Calculated properties

[ωB97M-V/SMD//B3LYP-D4 with no outer waters] [Fe(C10H13N2O8)(H2O)] species in an aqueous medium, distorted octahedral, sextet, ligand bound by 2 amine N and 3 carboxyl O, protonated at carboxyl O; ligand, in any protonation state: ethylenediaminetetraacetate: smallest Wiberg index between iron and a coordinated carboxyl oxygen = 0.32, largest Wiberg bond index between Fe and a carboxyl O of the ligand = 0.35, lowest iron–amine N Wiberg bond order = 0.21, highest Wiberg bond order from Fe to the ligand's amine N = 0.25, iron–water Wiberg bond order (WBO) = 0.21